Calculated properties

Within HSE06 ΔSCF on r²SCAN geometries, a vacancy of Mo next to interstitial H in 2H-MoS2 (P63/mmc) (2H polytype, at the measured lattice, charge -3, atom: Mo with 6 S at 2.35 to 2.41 Å, 3.2 Å from the defect) (remark: such values missed their lab check, which had only other elements; an unsure alignment) is found to have a core-level Mo 3d binding-energy shift (relative to the perfect crystal) of -1.54 eV.
Within r²SCAN ΔSCF, a Mo atom (bonded to 1 H at 1.78 Å and 10 Mo at 2.69 to 3.15 Å; bonded to the added H; in the electrode's outer plane) at H on O's site (1.8 Å into the monoclinic HfO2(010) from the electrode's outer plane) in a stack of Mo(110)/m-HfO2(010)/Mo(110) MIM stack (remark: atoms' shifts narrowly missed their lab check; one small model of the interface; atoms move off their sites) is found to have a core-level Mo 3d binding-energy shift (relative to the same atom without the defect) of 0.14 eV.